formula; method; C-H distance in the transition state (breaking bond) [Å]; magnitude of the transition state's imaginary frequency (rigid slab) [cm-1]; net Bader charge on the adsorbate in the transition state [e]; zero-point correction to the forward barrier [eV]
surface reaction CH3_ads → CH2_ads + H_ads on single-crystal Rh(100); rev-vdW-DF2; 1.66; 753; -0.17; -0.10